DFT results

At the EAM (force field) level, hexagonal PdFe [P-6m2] shows a Hill-averaged shear modulus GH of 46.58 GPa, a VRH Young's modulus of 127.4 GPa, an elastic modulus C11 of 250.3 GPa, an elastic modulus C12 of 157.2 GPa, an elastic modulus C13 of 102.3 GPa and an elastic modulus C33 of 229.0 GPa. At the PBE+U level, cubic Ba2WVO6 [Fm-3m] shows a length of lattice vector a of 8.239 Å. At the RPBE level, hexagonal AgCuAl2 [P-6m2] shows a density of states N(E) averaged over approximately EF ± 0.2 eV of 0.260 states/eV per atom and a ⟨vF⟩ of 8.919 10⁵ m/s. At the r2SCAN level, trigonal AlBP2 [P3m1] ((0001)-plane biaxial strain: -2%) shows an out-of-plane strain normal to (0001) of 0.582 %.